DFT results

| Formula | Space group | Method | dip position in the reflection spectrum [nm] | Reflectance at the dip [%] |
|---|---|---|---|---|
| Ca3Ge2Si2 | C2/m | r²SCAN | 560 | 39 |
| Sc3P2Te | P6_3/mmc | r²SCAN | 620 | 31 |
| RbLuCuTe3 | Cmcm | r2SCAN+rVV10 | 680 | 12 |
| yttrium ruthenium fluoride (Y2RuF2) | I4/mmm | r²SCAN | 420 | 29 |